CrBiS2 (R-3m) | DFT-LDA | total magnetic moment per atom 0.00 Bohr magnetons per atom
MgMnCl<sub>6</sub> (P312) | DFT (PBEsol) | total magnetic moment per atom 0.38 Bohr magnetons per atom
NiCo2Pd (P3m1) | rMS-RPBEl | total magnetic moment per atom 1.11 Bohr magnetons per atom
Mn<sub>2</sub>FeAs (F-43m), -0.5% uniaxial strain along [111] | r2SCAN meta-GGA (remark: doubtful) | total magnetic moment per atom 0.75 Bohr magnetons per atom
Ba<sub>2</sub>MnMoO<sub>6</sub> (Fm-3m) | HSE06 hybrid DFT | total magnetic moment per atom 0.50 Bohr magnetons per atom
Fe<sub>2</sub>PdPtTe<sub>8</sub> (C2/m) | GAM | total magnetic moment per atom 0.21 Bohr magnetons per atom
ZrCo<sub>2</sub>P<sub>2</sub> (I4/mmm) | optPBE-vdW | total magnetic moment per atom 0.21 Bohr magnetons per atom
fcc Ni | DFT (PBEsol) | total magnetic moment per atom 0.65 Bohr magnetons per atom [experiment: saturation moment per atom = 0.6 μB (bulk)]
eriochalcite (H<sub>4</sub>CuO<sub>2</sub>Cl<sub>2</sub>) | LDA+U | total magnetic moment per atom 0.11 Bohr magnetons per atom
beta-U<sub>3</sub>O<sub>8</sub> | HSE12s | total magnetic moment per atom 0.18 Bohr magnetons per atom
C10H22MnN4O16P4 (P-1), at 2.5 GPa | HSEsol | total magnetic moment per atom 0.09 Bohr magnetons per atom
Fr<sub>2</sub>NiF<sub>5</sub> (P4/mmm), on the lattice of Fr2PdF5 | OFR2 | total magnetic moment per atom 0.12 Bohr magnetons per atom
Fe<sub>2</sub>Co<sub>7</sub>Ni<sub>3</sub> (Cm) | r2SCAN meta-GGA | total magnetic moment per atom 1.70 Bohr magnetons per atom
FeRh<sub>4</sub>ZnCd<sub>2</sub> (P4/mmm) | r2SCAN meta-GGA (remark: not the ground state) | total magnetic moment per atom 0.61 Bohr magnetons per atom
CoAl<sub>2</sub>SO<sub>8</sub> (Cmmm), +1.6% biaxial strain in the (001) plane, other dimensions held | r2SCAN-L | total magnetic moment per atom 0.08 Bohr magnetons per atom
FeGa<sub>4</sub> (P4/mmm) | DFT (PBEsol) | total magnetic moment per atom 0.29 Bohr magnetons per atom